Computed values

With HSE06 with spin-orbit coupling, we obtain for rhombohedral Ge1 Pb1 Se1 Te1 (No. 160) a linear coefficient of the conduction edge's spin splitting in HSE06 of 1.99 eV Å, an overall share of the conduction edge's spins on one axis in HSE06 of 60 %, an excess of the least direct gap over the band gap with spin-orbit coupling in HSE06 of 0.16 eV, an overall share of the valence edge's spins on one axis in HSE06 of 50 %, a valley splitting of the valence edge in HSE06 of 0.000 meV and a share of Rashba's pattern in the conduction edge's spins in HSE06 of 90 %.
Calculations on rhombohedral RbPbF3 (rubidium lead trifluoride) (No. 161) with HSE06 with spin-orbit coupling yield a linear coefficient of the conduction edge's spin splitting in HSE06 of 1.35 eV Å, an overall share of the conduction edge's spins on one axis in HSE06 of 50 %, an excess of the least direct gap over the band gap with spin-orbit coupling in HSE06 of 0.04 eV, an overall share of the valence edge's spins on one axis in HSE06 of 50 %, a valley splitting of the valence edge in HSE06 of 0.000 meV and a share of Rashba's pattern in the conduction edge's spins in HSE06 of 100 %.
Calculations on rhombohedral ordered Sn0.5Ge0.5Te0.5S0.5 (No. 160) with HSE06 with spin-orbit coupling yield a linear coefficient of the conduction edge's spin splitting in HSE06 of 0.98 eV Å, an overall share of the conduction edge's spins on one axis in HSE06 of 39 %, an excess of the least direct gap over the band gap with spin-orbit coupling in HSE06 of 0.14 eV, an overall share of the valence edge's spins on one axis in HSE06 of 50 %, a valley splitting of the valence edge in HSE06 of 0.000 meV and a share of Rashba's pattern in the conduction edge's spins in HSE06 of 78 %.
With HSE06 with spin-orbit coupling, we obtain for Bi(OH)Te·2H2O (Cm) a linear coefficient of the conduction edge's spin splitting in HSE06 of 0.16 eV Å, an overall share of the conduction edge's spins on one axis in HSE06 of 53 %, an excess of the least direct gap over the band gap with spin-orbit coupling in HSE06 of 0.00 eV, an overall share of the valence edge's spins on one axis in HSE06 of 58 %, a valley splitting of the valence edge in HSE06 of 0.000 meV and a share of Rashba's pattern in the conduction edge's spins in HSE06 of 100 %.